Simulation summary

Ir(cyclo-CH2CHCHCHCHCH)* → Ir* + cyclo-CH2CHCHCHCHCH* on Ir(211) by harmonic transition-state theory on r²SCAN+rVV10//rev-vdW-DF2 (remark: the same calculation in rev-vdW-DF2 missed its lab check on barriers; a lower path, on which other bonds change too, may exist) → log10 of the forward rate constant in s⁻¹ (200 °C) 3.7, log10 of the forward rate constant in s⁻¹ (300 °C) 5.3, log10 of the forward rate constant in s⁻¹ (400 °C) 6.5, log10 of the backward rate constant in s⁻¹ (300 °C, per site at unit coverages) 5.4
surface reaction Ru(OH)F4(ads) + H(ads) → RuF4(ads) + H2O(ads) on Ru(0001) by harmonic transition-state theory on optB88-vdW//rev-vdW-DF2 (remark: the same calculation in rev-vdW-DF2 missed its lab check on barriers; the saddle is only one stage's, and another may be higher; DFT didn't follow the whole path) → log10 of the forward rate constant in s⁻¹ (200 °C, per site at unit coverages) 1.2, log10 of the forward rate constant in s⁻¹ (300 °C, per site at unit coverages) 3.4, log10 of the forward rate constant in s⁻¹ (400 °C, per site at unit coverages) 5.0, log10 of the backward rate constant in s⁻¹ (300 °C, per site at unit coverages) 4.5
the reaction Mo(cyclo[CCHCHCHCH])* → Mo* + cyclo[CCHCHCHCH]* on Mo(111) by harmonic transition-state theory on r²SCAN+rVV10//rev-vdW-DF2 (remark: the same calculation in rev-vdW-DF2 missed its lab check on barriers; the saddle has no imaginary mode on a rigid slab) → log10 of the forward rate constant in s⁻¹ (200 °C) 4.1, log10 of the forward rate constant in s⁻¹ (300 °C) 5.6, log10 of the forward rate constant in s⁻¹ (400 °C) 6.7, log10 of the backward rate constant in s⁻¹ (300 °C, per site at unit coverages) 8.0
the reaction SiI2N(CH3)2* → SiIN(CH3)2* + I* on Si-terminated hexagonal MoSi2(10-11) by harmonic transition-state theory on r²SCAN+rVV10//rev-vdW-DF2 (remark: the same calculation in rev-vdW-DF2 missed its lab check on barriers) → log10 of the forward rate constant in s⁻¹ (200 °C) 12.3, log10 of the forward rate constant in s⁻¹ (300 °C) 12.3, log10 of the forward rate constant in s⁻¹ (400 °C) 12.3
CH3C(CH3)NCH_ads → CH3C(CH2)NCH_ads + H_ads on silicon-terminated CoSi2(111) by harmonic transition-state theory on r²SCAN+rVV10//rev-vdW-DF2 (remark: the same calculation in rev-vdW-DF2 missed its lab check on barriers) → log10 of the forward rate constant in s⁻¹ (200 °C) 3.2, log10 of the forward rate constant in s⁻¹ (300 °C) 4.9, log10 of the forward rate constant in s⁻¹ (400 °C) 6.0, log10 of the backward rate constant in s⁻¹ (300 °C, per site at unit coverages) 5.7
CH3CH(a) → CH3C(a) + H(a) on the Rh(211) facet by harmonic transition-state theory on r²SCAN+rVV10//rev-vdW-DF2 (remark: the same calculation in rev-vdW-DF2 missed its lab check on barriers; the slab's lower magnetic state isn't used) → log10 of the forward rate constant in s⁻¹ (200 °C) 12.0, log10 of the forward rate constant in s⁻¹ (300 °C) 12.1, log10 of the forward rate constant in s⁻¹ (400 °C) 12.2, log10 of the backward rate constant in s⁻¹ (300 °C, per site at unit coverages) 5.3
the reaction CH3Cl* → CH3* + Cl* on Al-terminated θ-CuAl2(001) by harmonic transition-state theory on r²SCAN+rVV10//rev-vdW-DF2 (remark: the same calculation in rev-vdW-DF2 missed its lab check on barriers) → log10 of the forward rate constant in s⁻¹ (200 °C) 9.6, log10 of the forward rate constant in s⁻¹ (300 °C) 10.2, log10 of the forward rate constant in s⁻¹ (400 °C) 10.7, log10 of the backward rate constant in s⁻¹ (300 °C, per site at unit coverages) -7.6, log10 of the reaction probability per collision from the gas (300 °C) -1.5
Ta(HBr)(NH2)* dissociation into Ta(NH2)* + HBr* on the nitrogen-terminated (10-11) surface of ε-TaN by harmonic transition-state theory on optB88-vdW//rev-vdW-DF2 (remark: the same calculation in rev-vdW-DF2 missed its lab check on barriers) → log10 of the forward rate constant in s⁻¹ (200 °C) 8.1, log10 of the forward rate constant in s⁻¹ (300 °C) 9.0, log10 of the forward rate constant in s⁻¹ (400 °C) 9.7, log10 of the backward rate constant in s⁻¹ (300 °C, per site at unit coverages) 7.9